Computed values

HSE06 hybrid DFT run on (010) high-pressure orthorhombic iron tetraphosphide surface, 10.1 Å slab finished: electron affinity = 3.72 eV